Calculated properties

[r²SCAN] Be1 Se1 Te1 Zn1 in R3m, No. 160: calculated minimum direct energy gap = 1.697 eV
[r²SCAN+rVV10] Pb1 Se4 Sr3 in P4/mmm, No. 123, +0.5% biaxial strain in the (001) plane: cell volume per atom = 30.3 Å^3/atom
[r²SCAN] AuGaS2 in Cc: lattice parameter a = 8.640 Å, unit cell dimension b = 8.612 Å, lattice parameter c = 6.262 Å, ρ_calc = 6.266 g cm⁻³, cell angle beta (conventional cell) = 131.2 deg
[PBEsol+SOC] Al4 Y1 Zr5 in P4/mmm, No. 123 (remark: doubtful: the average over energy may be far from the value at the Fermi level itself, and can even change the other way): electronic density of states near the Fermi level (within about 0.2 eV) = 0.918 states/eV per atom
[PET-MAD-S 1.6 (machine-learned potential)] As2 Ir2 Sr1 in I4/mmm, No. 139: stiffness matrix element C44 = 11.82 GPa, Poisson's ratio νH in the Hill approximation = 0.340
[PBEsol] Be4 O7 S1 in F-43m, No. 216 (remark: without LO-TO splitting): top zone-centre optical mode = 1117 cm-1
[PBEsol] As3 Hg1 Mg1 P1 Sn2 in P1, No. 1, +0.75% biaxial strain in the (001) plane (remark: without LO-TO splitting): top zone-centre optical mode = 337 cm-1
[PBEsol] RhAgCu4 in P4/mmm: bulk elastic modulus = 170 GPa
[rMS-RPBEl] Ru1 Sn1 in Pm-3m, No. 221 (remark: doubtful): electronic density of states near the Fermi level (within about 0.4 eV) = 0.368 states/eV per atom
[TASK] B2NP in P-4m2: hole eff. mass (directional harmonic avg.) = 0.251 m_0
[RS-DDH] InTaO4 (indium tantalate) in C2/m, No. 12, +1.5% uniaxial strain along [010]: calculated bandgap = 5.97 eV
[HSE06] Ga1 In1 N1 Sb1 in P4/nmm, No. 129: cell volume per atom = 20.5 Å^3/atom
[EV93] As1 Br2 Cd2 S4 Sb1 in Cm, No. 8: conduction-band effective mass = 0.61 m_0
[PBE0] double perovskite Ba2ScNbO6, at 4 GPa: calculated bandgap = 5.01 eV
[PBEsol] VAu in P4/nmm: lowest zone-centre optic mode frequency (negative when imaginary) = 98.73 cm-1
[HSE06] TiNbVW in F-43m, +0.75% biaxial strain in the (001) plane (remark: without LO-TO splitting): top zone-centre optical mode = 227 cm-1